DFT results

We ran MACE-MPA-0 (machine-learned potential) on VWO₄ in I4₁md, #109 (remark: doubtful: it relaxed to a cell whose proportions differ from the given one's by over 8%) and found that its stiffness matrix element C44 is 78.29 GPa, its Poisson's ratio from the Hill-averaged bulk and shear moduli is 0.315, its polycrystalline longitudinal sound velocity is 6.171 km/s, its vt (polycrystal) is 3.205 km/s and its θD from the mean sound velocity is 473.1 K.

When Mg2BeS2Te in Cmc21 is calculated with PET-OMat-S (machine-learned potential), the ΔHf is -1.06 eV atom⁻¹.

When MgCd3S3Se in Pmmm is calculated with HSE06, the a is 3.862 angstrom, the b lattice parameter is 5.461 angstrom, the cell length c is 7.727 angstrom, the density ρ is 5.468 g/cm³, the average distance from each atom to its closest neighbor is 2.703 angstrom and the minimum first-shell coordination distance d_min of S is 2.693 angstrom.

We ran r2SCAN+rVV10 on germanium carbide in P6₃/mmc, #194 (-2.4% strain applied along the [0001] axis) and found that its lowest Γ-point phonon frequency excluding acoustic modes (imaginary reported as negative) is 50.53 cm^-1.

We ran HSE06 on NaBaZnSb in F-43m (on the lattice of NaBaHgSb) and found that its Poisson's ratio from the Hill-averaged bulk and shear moduli is 0.293, its polycrystalline longitudinal sound velocity is 2.865 km/s, its vt (polycrystal) is 1.550 km/s and its θD from the mean sound velocity is 160.8 K.

When CoFePd₂ in Imm2, #44 is calculated with LDA, the orbital moment m_orb of the most strongly magnetic element is 0.052 Bohr magnetons.

When CoMn₂Cr in Fm-3m, #225 ((110) in-plane biaxial strain of +0.8%) is calculated with PBEsol (remark: doubtful), the density of electronic states g(E) within roughly 0.2 eV on either side of the Fermi level is 0.365 states/eV per atom, the ⟨vF⟩ is 3.276 10⁵ m/s, the DOS spin polarization near EF is 25.20 %, the maximum site-projected spin moment is 2.400 Bohr magnetons, the MAE (positive for easy axis) is -0.003 meV atom⁻¹ and the magnetocrystalline anisotropy energy per unit volume (positive values favor an easy axis) is -0.038 MJ/m³.

We ran LDA on SnBa₆O₈ in Fm-3m, #225 and found that its ΔHf is -2.64 eV atom⁻¹.

When Zr5Tl in Cmmm (+2.4% biaxial strain in the (010) plane, other dimensions held) is calculated with PBEsol, the density of electronic states g(E) within roughly 0.2 eV on either side of the Fermi level is 1.212 states/eV per atom, the strain-induced change in total energy is 15.10 meV atom⁻¹ and the direction-averaged in-plane stress σip (positive for tension) is 4.728 GPa.

When hafnia in Pmn2₁, #31 is calculated with PBEsol (remark: doubtful), the electron effective mass is 1.13 m0.

We ran PBEsol on Bi₄Ga₄CdSe in R3m, #160 (P = 4 GPa) and found that its volume is 28.7 Å^3/atom.

When NiMnSeS in Pmm2, #25 (+1% strain applied along the [010] axis) is calculated with r2SCAN+rVV10, the density of electronic states g(E) within roughly 0.2 eV on either side of the Fermi level is 0.483 states/eV per atom, the ⟨vF⟩ is 3.384 10⁵ m/s, the strain-induced change in total energy is 0.708 meV atom⁻¹ and the uniaxial stress (tension positive) is 1.369 GPa.